{"compound": "the reaction CH3* + O* → CH2* + OH* on Ru(10-11)", "method": "rev-vdW-DF2", "remark": "not checked against measurements", "energy of reaction with all species adsorbed separately [eV]": 0.31}
{"compound": "HfZrO4", "space_group": "Pc", "system": "interstitial N, an ordered alloy, in its lowest form at each charge", "method": "DFT-HSE06", "remark": "not checked against measurements", "(-/0) defect level above the top of the valence band [eV]": 2.66, "∂(ε(0/-1) − E_VBM)/∂P [meV/GPa]": -16, "pressure coefficient of the (0/-1) transition level relative to the conduction band, as depth below the CBM [meV/GPa]": 27}
{"compound": "Ca2Pd2Ge", "space_group": "#43", "system": "r2SCAN-relaxed structure, c < a < b", "method": "DFT-r2SCAN", "average carrier speed at the Fermi level [×10⁵ m/s]": 3.88}
{"compound": "oxidative attack of H2O2 on the Si–Si bond of SiH2(OH)–SiH(SiH3)2 (a cluster representing silicon) in water", "system": "multistep oxidation in 1 M etchant with 3 extra explicit solvent waters", "method": "ωB97M-V/SMD//B3LYP-D4", "remark": "this method missed its lab check", "ΔG‡ at 25 °C (maximum rise in G from the reactants or any prior minimum) [kJ/mol]": 90.9, "log10(k_Eyring/s⁻¹) per bond at 25 °C with 1 mol/L etchant": -3.1, "decimal logarithm of the second-order Eyring rate coefficient per bond in dm³ mol⁻¹ s⁻¹ at 25 °C and infinite dilution": -3.1}